formula	symmetry	system	functional	remark	result	experiment
NiCoCr₄S₈	F4̄3m	(310) surface plane, a half-occupied layer of Cr₂S₄ termination above 2 S	DFT-r2SCAN	-	surface formation energy 0.97 J/m^2	-
LiScO₂	I4₁/amd	Zr_Sc center	DD-RSH-CAM	-	E(0/1+) - E_VBM 6.58 eV; E_CBM - E(0/1+) 0.87 eV; E(1−/0) - E_VBM 7.01 eV; E_CBM - E(1−/0) 0.44 eV; E(2−/1−) - E_VBM 7.24 eV; E_CBM - E(2−/1−) 0.21 eV	-
Ba₂Ca(HPO₄)₂(H₂PO₄)₂	P2₁/c	(010) surface plane, H termination above O, O, PO and H	DFT-r2SCAN	-	outward relaxation of surface H atoms relative to the slab center -0.52 Å	-
α-quartz SiO₂	P3₂21	Kᵢ–Al_Si center	PBE0	-	pair binding energy (energy cost of separating the pair) for (Al_Si-Kᵢ)¹⁺ from Al_Si⁰ + Kᵢ¹⁺ 0.51 eV; pair binding energy (energy cost of separating the pair) for (Al_Si-Kᵢ)⁰ from Al_Si¹⁻ + Kᵢ¹⁺ 1.27 eV	-
HfTeS₄	C2/m	-	r²SCAN+rVV10	-	first-neighbor distance r(Hf–S) 2.56 Å; first-neighbor distance r(Te–S) 2.64 Å	-
SrTiO3	P4mm	(110) surface, ending in half a plane of O over SrTiO, from the bulk band edges	DFT-HSE06	-	CBM depth below vacuum 3.68 eV	SrTiO3 (perovskite, Pm-3m): electron affinity 4.1 eV
CsOH·3H₂O	P2₁/c	Liᵢ center	DFT-HSE06	further charges may be stable	E(0/1+) - E_VBM 6.39 eV; E_CBM - E(0/1+) 0.12 eV	-
BaPdSb₂	Cmcm	(131) surface plane, Pd termination above Sb	r²SCAN+rVV10	-	half the trace of the surface stress tensor (tensile positive) 0.6 N/m	-